crystal & symmetry & system & theory & remark & result \\
\hline
GaAs & F-43m & in shear on (111) along [1-10], other stresses relaxed & RPBE & - & shear stress based on instantaneous area at a shear strain γ of 21% 5.44 GPa; shear stress based on instantaneous area at a shear strain γ of 24.5% 5.83 GPa; shear stress based on instantaneous area at a shear strain γ of 28% 6.05 GPa; shear stress based on instantaneous area at a shear strain γ of 29.9% 6.06 GPa; shear stress based on instantaneous area at a shear strain γ of 31.5% 6.05 GPa; shear stress based on instantaneous area at a shear strain γ of 33.2% 5.98 GPa \\
ZrS2 & P-3m1 & 1T polytype, in shear on (0001) along [-1100], other stresses relaxed & optB88-vdW & the indices depend on the axes' setting, which may be turned 180° about c from the usual one & shear stress based on instantaneous area at a shear strain γ of 1.4% 0.14 GPa; shear stress based on instantaneous area at a shear strain γ of 3.5% 0.35 GPa; shear stress based on instantaneous area at a shear strain γ of 7% 0.66 GPa; shear stress based on instantaneous area at a shear strain γ of 10.5% 0.83 GPa; shear stress based on instantaneous area at a shear strain γ of 12.2% 0.85 GPa; shear stress based on instantaneous area at a shear strain γ of 14% 0.85 GPa \\
gallium antimonide & F$\bar{4}$3m, #216 & under (001)[110] shear, all other stress components relaxed & DFT-PBEsol & - & shear stress based on instantaneous area at a shear strain γ of 21% 6.26 GPa; shear stress based on instantaneous area at a shear strain γ of 24.5% 6.56 GPa; shear stress based on instantaneous area at a shear strain γ of 28% 6.35 GPa \\
titanium dioxide & I4$_{1}$/amd, #141 & anatase, (001)[010] shear, remaining stresses relaxed to zero & RPBE & - & shear stress based on instantaneous area at a shear strain γ of 1.4% 0.68 GPa; shear stress based on instantaneous area at a shear strain γ of 3.5% 1.67 GPa; shear stress based on instantaneous area at a shear strain γ of 7% 3.12 GPa; shear stress based on instantaneous area at a shear strain γ of 10.5% 4.08 GPa; shear stress based on instantaneous area at a shear strain γ of 14% 4.60 GPa; shear stress based on instantaneous area at a shear strain γ of 17.5% 4.93 GPa \\
tungsten & Pm$\bar{3}$n, #223 & A15 structure, (001)[110] shear, all other stress components relaxed & DFT-r2SCAN & past the first instability in r2SCAN & shear stress based on instantaneous area at a shear strain γ of 28% 21.5 GPa \\
quicklime & Fm$\bar{3}$m, #225 & under (001)[110] shear, all other stress components relaxed & DFT-PBEsol & - & shear stress based on instantaneous area at a shear strain γ of 1.4% 1.08 GPa; shear stress based on instantaneous area at a shear strain γ of 3.5% 2.70 GPa; shear stress based on instantaneous area at a shear strain γ of 7% 5.28 GPa; shear stress based on instantaneous area at a shear strain γ of 10.5% 7.64 GPa; shear stress based on instantaneous area at a shear strain γ of 14% 9.69 GPa; shear stress based on instantaneous area at a shear strain γ of 17.5% 11.3 GPa \\
zirconium trialuminide & I4/mmm, #139 & D0₂₃, sheared on (010) toward [100] under pure shear stress, all other stresses relaxed & DFT-r2SCAN & - & shear stress based on instantaneous area at a shear strain γ of 1.4% 1.56 GPa; shear stress based on instantaneous area at a shear strain γ of 3.5% 3.87 GPa; shear stress based on instantaneous area at a shear strain γ of 7% 7.59 GPa; shear stress based on instantaneous area at a shear strain γ of 10.5% 10.8 GPa; shear stress based on instantaneous area at a shear strain γ of 14% 13.6 GPa; shear stress based on instantaneous area at a shear strain γ of 17.5% 15.7 GPa \\
HfO2 & Pca21 & polar orthorhombic structure, axes b < c < a, in shear on (001) along [100], other stresses relaxed & DFT-r2SCAN & past the peak, where the crystal may have given way & shear stress based on instantaneous area at a shear strain γ of 7.9% 5.30 GPa \\